Simulation summary

Within DFT-PBEsol, a Ca(La) center (next to 8 Ge and 4 Pt) in PtLa2Ge3 (space group #25) (site fraction 1/8) is found to have a DOS near E_F (about ±0.4 eV) of 0.461 states/eV per atom.
A Pd(Ag) center (next to 8 Ag and 4 Ga) in SnGaAg6 (space group #123) (site fraction 1/24) was studied in HSEsol, where its DOS near E_F (about ±0.4 eV) equals 0.259 states/eV per atom.
Y8MgS4 (space group #12) was studied in DFT-HSE06, where its DOS near E_F (about ±0.4 eV) equals 0.576 states/eV per atom.
Within AM05, a B(C) center (next to 4 Nb) in Nb2ZrSi2C5 (space group #156) (site fraction 1/20) is found to have a DOS near E_F (about ±0.4 eV) of 0.294 states/eV per atom.
Within r2SCAN+SOC, a neutral Mo vacancy (next to 8 Mo) in VMo8 (space group I4/mmm) (27-atom cell) is found to have a DOS near E_F (about ±0.4 eV) of 0.660 states/eV per atom.
Rh substituting for Co in La5CoSn (space group P4/mmm) (1 in 4) was studied in DFT-HSE06, where its DOS near E_F (about ±0.4 eV) equals 0.912 states/eV per atom.
Within SCAN+rVV10, Sc2ZrO (space group Cmmm) is found to have a DOS near E_F (about ±0.4 eV) of 0.848 states/eV per atom.
YB6 (yttrium hexaboride) (space group #221) was studied in vdW-DF3-opt2, where its DOS near E_F (about ±0.4 eV) equals 0.120 states/eV per atom.
Within HSE06+D3(BJ), a Se(S) center (site 2 of 3) in PdTa2S6 (space group #12) (site fraction 1/18) (remark: doubtful: the average over energy may be far from the value at the Fermi level itself, and can even change the other way) is found to have a DOS near E_F (about ±0.4 eV) of 0.045 states/eV per atom.
PtPdLa2Mg4 (space group #38) was studied in DFT-PBEsol, where its DOS near E_F (about ±0.4 eV) equals 0.580 states/eV per atom, its Voigt–Reuss–Hill shear modulus equals 28.84 GPa, its VRH Young's modulus equals 74.93 GPa, its frequency of the highest optical mode at Γ in the computed cell equals 251.1 cm^-1, its energy relative to the composition-weighted average of Mg2LaPd and Mg2LaPt in their Cmcm forms equals 0.447 meV atom⁻¹ and its VRH Poisson's ratio equals 0.299.
Within r2SCAN+D3(BJ), an I(S) center (next to 3 Mo) in MoTaS4 (space group #187) (site fraction 1/16) is found to have a DOS near E_F (about ±0.4 eV) of 0.372 states/eV per atom.
A neutral C(i) center in CrMnYSi2 (space group #119) (25-atom supercell) was studied in TM, where its DOS near E_F (about ±0.4 eV) equals 0.579 states/eV per atom, its spin polarization P close to the Fermi level equals 4.40 %, its total spin magnetic moment of the cell equals 5.199 μB and its largest local spin magnetic moment μ_spin equals 2.922 μB.
Within DFT-r2SCAN, ordered Ta2.5Nb0.5Rh (space group #115) is found to have a DOS near E_F (about ±0.4 eV) of 0.632 states/eV per atom.
Within MS1, ordered Si0.5Ge0.3125Sn0.1875 (space group #8) is found to have a DOS near E_F (about ±0.4 eV) of 0.074 states/eV per atom.
A neutral N(i) center in Nb5B2As (space group #69) (32-atom supercell) was studied in r2SCAN+SOC, where its DOS near E_F (about ±0.4 eV) equals 0.308 states/eV per atom.
Within DFT-PBEsol, Co7CrTa4 (space group #5) (middle dopant pair) is found to have a DOS near E_F (about ±0.4 eV) of 1.315 states/eV per atom and a pair association energy (negative favors association) of -0.029 eV.